K3Cu3As2 in R-3m, holes; HSE06 + SOC; S (900 K, doping 1e+18 cm⁻³): 790 μV/K; S (900 K, doping 1e+19 cm⁻³): 592 μV/K; S (900 K, doping 1e+20 cm⁻³): 394 μV/K; S (900 K, doping 1e+21 cm⁻³): 199 μV/K
Ba₅Nb₂O₉(O₂) in C2/c, conduction electrons; HSE06 + SOC; S (900 K, doping 1e+18 cm⁻³): -708 μV/K; S (900 K, doping 1e+19 cm⁻³): -510 μV/K; S (900 K, doping 1e+20 cm⁻³): -313 μV/K; S (900 K, doping 1e+21 cm⁻³): -129 μV/K
KCuO in I4/mmm, p-type transport; HSE06 + SOC; S (900 K, doping 1e+18 cm⁻³): 838 μV/K; S (900 K, doping 1e+19 cm⁻³): 639 μV/K; S (900 K, doping 1e+20 cm⁻³): 441 μV/K; S (900 K, doping 1e+21 cm⁻³): 246 μV/K
Bi₂Ge₃Te₆ in R3m, p-type transport; r2SCAN + SOC (remark: The undoped crystal's own electrons and holes change the coefficient by 10 μV/K or more up to 10²⁰ per cm³ at 300 K, up to 10²⁰ at 600 K and up to 10²⁰ at 900 K, and the second set's often at heavier doping and lower temperature too. Those values, of which some even have their sign reversed, hang on the overlap, and on giving electrons and holes the same relaxation time. r2SCAN can close a real gap. HSE06 gives these bands no gap); S (900 K, doping 1e+18 cm⁻³): -20 μV/K; S (900 K, doping 1e+19 cm⁻³): -19 μV/K; S (900 K, doping 1e+20 cm⁻³): -3 μV/K
rhombohedral Bi2Se3 in R-3m, holes; r2SCAN + SOC (remark: The undoped crystal's own electrons and holes change the coefficient by 10 μV/K or more up to 10¹⁸ per cm³ at 300 K, up to 10¹⁹ at 600 K and up to 10²⁰ at 900 K, and the second set's often at heavier doping and lower temperature too. Those values, of which some even have their sign reversed, hang on the gap, and on giving electrons and holes the same relaxation time. r2SCAN usually makes a gap too narrow. HSE06 gives these bands a gap of 0.09 eV); S (900 K, doping 1e+18 cm⁻³): -11 μV/K; S (900 K, doping 1e+19 cm⁻³): 42 μV/K
Ba₂YAuO₆ in Fm3̄m, p-type transport; HSE06 + SOC; S (900 K, doping 1e+18 cm⁻³): 872 μV/K; S (900 K, doping 1e+19 cm⁻³): 674 μV/K; S (900 K, doping 1e+20 cm⁻³): 476 μV/K; S (900 K, doping 1e+21 cm⁻³): 280 μV/K
Sr₂InF₇ in P2₁/c, conduction electrons; r2SCAN + SOC; S (900 K, doping 1e+21 cm⁻³): -51 μV/K
La(H₂PO₂)₃ in P1̄, conduction electrons; HSE06 + SOC; S (900 K, doping 1e+18 cm⁻³): -786 μV/K; S (900 K, doping 1e+19 cm⁻³): -587 μV/K; S (900 K, doping 1e+20 cm⁻³): -389 μV/K; S (900 K, doping 1e+21 cm⁻³): -191 μV/K
hexagonal Ge₂Sb₂Te₅, p-type transport; r2SCAN + SOC (remark: The undoped crystal's own electrons and holes change the coefficient by 10 μV/K or more up to 10¹⁸ per cm³ at 300 K, up to 10¹⁹ at 600 K and up to 10²⁰ at 900 K, and the second set's often at heavier doping and lower temperature too. Those values hang on the gap, and on giving electrons and holes the same relaxation time. r2SCAN usually makes a gap too narrow. HSE06 gives these bands a gap of 0.25 eV); S (900 K, doping 1e+18 cm⁻³): 66 μV/K; S (900 K, doping 1e+19 cm⁻³): 115 μV/K; S (900 K, doping 1e+21 cm⁻³): 94 μV/K
19H-SiC, conduction electrons; HSE06 + SOC; S (900 K, doping 1e+18 cm⁻³): -612 μV/K; S (900 K, doping 1e+19 cm⁻³): -415 μV/K; S (900 K, doping 1e+20 cm⁻³): -224 μV/K; S (900 K, doping 1e+21 cm⁻³): -82 μV/K
TaNiTe₅ in Cmcm, p-type transport; HSE06 + SOC; S (900 K, doping 1e+18 cm⁻³): -5 μV/K; S (900 K, doping 1e+19 cm⁻³): -5 μV/K; S (900 K, doping 1e+20 cm⁻³): -5 μV/K
Pb₂Bi₂Se₅ in P3̄m1, p-type transport; HSE06 + SOC; S (900 K, doping 1e+18 cm⁻³): 67 μV/K
InSb₂Se in C2/m, conduction electrons; r2SCAN + SOC (remark: The undoped crystal's own electrons and holes change the coefficient by 10 μV/K or more up to 10¹⁹ per cm³ at 300 K, up to 10²⁰ at 600 K and up to 10²⁰ at 900 K, and the second set's often at heavier doping and lower temperature too. Those values, of which some even have their sign reversed, hang on the overlap, and on giving electrons and holes the same relaxation time. r2SCAN can close a real gap. HSE06 gives these bands a gap of 0.17 eV); S (900 K, doping 1e+19 cm⁻³): 3 μV/K
CdIn₄As₄Se in R3m, p-type transport; r2SCAN + SOC (remark: The undoped crystal's own electrons and holes change the coefficient by 10 μV/K or more up to 10¹⁸ per cm³ at 300 K, up to 10¹⁹ at 600 K and up to 10²⁰ at 900 K, and the second set's often at heavier doping and lower temperature too. Those values, of which some even have their sign reversed, hang on the gap, and on giving electrons and holes the same relaxation time. r2SCAN usually makes a gap too narrow. HSE06 gives these bands a gap of 0.35 eV); S (900 K, doping 1e+19 cm⁻³): 20 μV/K
ScNiSi₃ in Cmmm, conduction electrons; r2SCAN + SOC (remark: The undoped crystal's own electrons and holes change the coefficient by 10 μV/K or more up to 10²¹ per cm³ at 300 K, up to 10²¹ at 600 K and up to 10²¹ at 900 K, and the second set's often at heavier doping and lower temperature too. Those values, of which some even have their sign reversed, hang on the overlap, and on giving electrons and holes the same relaxation time); S (900 K, doping 1e+18 cm⁻³): 9 μV/K; S (900 K, doping 1e+19 cm⁻³): 9 μV/K; S (900 K, doping 1e+20 cm⁻³): 9 μV/K
sulphotsumoite (Bi₃Te₂S), conduction electrons; HSE06 + SOC; S (900 K, doping 1e+18 cm⁻³): 0 μV/K; S (900 K, doping 1e+19 cm⁻³): -3 μV/K
YAgO₂ in P6₃/mmc, conduction electrons; HSE06 + SOC; S (900 K, doping 1e+21 cm⁻³): -89 μV/K
BaSb₂ in P2₁/m, p-type transport; r2SCAN + SOC (remark: The undoped crystal's own electrons and holes change the coefficient by 10 μV/K or more up to 10²⁰ per cm³ at 300 K, up to 10²⁰ at 600 K and up to 10²⁰ at 900 K, and the second set's often at heavier doping and lower temperature too. Those values, of which some even have their sign reversed, hang on the overlap, and on giving electrons and holes the same relaxation time. r2SCAN can close a real gap); S (900 K, doping 1e+20 cm⁻³): -1 μV/K
Ba₂BiAlO₆ in Fm3̄m, p-type transport; HSE06 + SOC; S (900 K, doping 1e+18 cm⁻³): 792 μV/K; S (900 K, doping 1e+19 cm⁻³): 647 μV/K; S (900 K, doping 1e+20 cm⁻³): 449 μV/K; S (900 K, doping 1e+21 cm⁻³): 254 μV/K
BaCu₄As₂ in R3̄m, conduction electrons; r2SCAN + SOC (remark: The undoped crystal's own electrons and holes change the coefficient by 10 μV/K or more up to 10²¹ per cm³ at 300 K, up to 10²¹ at 600 K and up to 10²¹ at 900 K, and the second set's often at heavier doping and lower temperature too. Those values hang on the overlap, and on giving electrons and holes the same relaxation time. r2SCAN can close a real gap); S (900 K, doping 1e+18 cm⁻³): -4 μV/K; S (900 K, doping 1e+19 cm⁻³): -4 μV/K; S (900 K, doping 1e+20 cm⁻³): -5 μV/K
Pt₃Sb in I4/mmm, conduction electrons; r2SCAN + SOC (remark: The undoped crystal's own electrons and holes change the coefficient by 10 μV/K or more up to 10²¹ per cm³ at 300 K, up to 10²¹ at 600 K and up to 10²¹ at 900 K, and the second set's often at heavier doping and lower temperature too. Those values hang on the overlap, and on giving electrons and holes the same relaxation time. HSE06 gives these bands no gap); S (900 K, doping 1e+20 cm⁻³): -7 μV/K
Bi3InTe6 in R3m, holes; HSE06 + SOC; S (900 K, doping 1e+18 cm⁻³): -52 μV/K; S (900 K, doping 1e+19 cm⁻³): -28 μV/K; S (900 K, doping 1e+20 cm⁻³): 123 μV/K; S (900 K, doping 1e+21 cm⁻³): 116 μV/K
LuCuS₂ in P3m1, p-type transport; HSE06 + SOC; S (900 K, doping 1e+18 cm⁻³): 720 μV/K; S (900 K, doping 1e+19 cm⁻³): 522 μV/K; S (900 K, doping 1e+20 cm⁻³): 326 μV/K; S (900 K, doping 1e+21 cm⁻³): 145 μV/K
BiB₃O₆ in Pca2₁, conduction electrons; HSE06 + SOC; S (900 K, doping 1e+18 cm⁻³): -722 μV/K; S (900 K, doping 1e+19 cm⁻³): -524 μV/K; S (900 K, doping 1e+20 cm⁻³): -327 μV/K; S (900 K, doping 1e+21 cm⁻³): -143 μV/K
Yb3PbO in Pm-3m, electrons; HSE06 + SOC; S (900 K, doping 1e+18 cm⁻³): -32 μV/K; S (900 K, doping 1e+19 cm⁻³): -50 μV/K; S (900 K, doping 1e+20 cm⁻³): -124 μV/K; S (900 K, doping 1e+21 cm⁻³): -41 μV/K
D023 HfAl₃, conduction electrons; r2SCAN + SOC (remark: The undoped crystal's own electrons and holes change the coefficient by 10 μV/K or more up to 10²¹ per cm³ at 300 K, up to 10²¹ at 600 K and up to 10²¹ at 900 K, and the second set's often at heavier doping and lower temperature too. Those values, of which some even have their sign reversed, hang on the overlap, and on giving electrons and holes the same relaxation time); S (900 K, doping 1e+18 cm⁻³): -3 μV/K; S (900 K, doping 1e+19 cm⁻³): -3 μV/K; S (900 K, doping 1e+20 cm⁻³): -3 μV/K; S (900 K, doping 1e+21 cm⁻³): -3 μV/K
NiHf₂S₄ in Cm, p-type transport; HSE06 + SOC; S (900 K, doping 1e+18 cm⁻³): 245 μV/K; S (900 K, doping 1e+19 cm⁻³): 467 μV/K; S (900 K, doping 1e+20 cm⁻³): 290 μV/K; S (900 K, doping 1e+21 cm⁻³): 136 μV/K
Li4Ba3Sb4 in Immm, electrons; r2SCAN + SOC (remark: The undoped crystal's own electrons and holes change the coefficient by 10 μV/K or more up to 10²⁰ per cm³ at 300 K, up to 10²⁰ at 600 K and up to 10²⁰ at 900 K, and the second set's often at heavier doping and lower temperature too. Those values, of which some even have their sign reversed, hang on the overlap, and on giving electrons and holes the same relaxation time. r2SCAN can close a real gap. HSE06 gives these bands a gap of 0.02 eV); S (900 K, doping 1e+19 cm⁻³): -5 μV/K
Ge₂As₂Te₅ in P3̄m1, conduction electrons; r2SCAN + SOC (remark: The undoped crystal's own electrons and holes change the coefficient by 10 μV/K or more up to 10¹⁸ per cm³ at 300 K, up to 10¹⁹ at 600 K and up to 10²⁰ at 900 K, and the second set's often at heavier doping and lower temperature too. Those values, of which some even have their sign reversed, hang on the gap, and on giving electrons and holes the same relaxation time. r2SCAN usually makes a gap too narrow. HSE06 gives these bands a gap of 0.37 eV); S (900 K, doping 1e+18 cm⁻³): -17 μV/K; S (900 K, doping 1e+19 cm⁻³): -45 μV/K
ScSb3Te6 in R-3m, holes; r2SCAN + SOC (remark: The undoped crystal's own electrons and holes change the coefficient by 10 μV/K or more up to 10¹⁸ per cm³ at 600 K and up to 10¹⁹ at 900 K, and the second set's often at heavier doping and lower temperature too. Those values, of which some even have their sign reversed, hang on the gap, and on giving electrons and holes the same relaxation time. r2SCAN usually makes a gap too narrow. HSE06 gives these bands a gap of 0.87 eV); S (900 K, doping 1e+18 cm⁻³): -2 μV/K
K₂TiF₆ in P6₃mc, p-type transport; HSE06 + SOC (remark: The holes are so heavy that they may hop rather than move in bands, which the calculation assumes); S (900 K, doping 1e+18 cm⁻³): 930 μV/K; S (900 K, doping 1e+19 cm⁻³): 732 μV/K; S (900 K, doping 1e+20 cm⁻³): 534 μV/K; S (900 K, doping 1e+21 cm⁻³): 335 μV/K
CuZn2InSe4 in I-42m, holes; HSE06 + SOC; S (900 K, doping 1e+18 cm⁻³): 693 μV/K; S (900 K, doping 1e+19 cm⁻³): 496 μV/K; S (900 K, doping 1e+20 cm⁻³): 304 μV/K; S (900 K, doping 1e+21 cm⁻³): 144 μV/K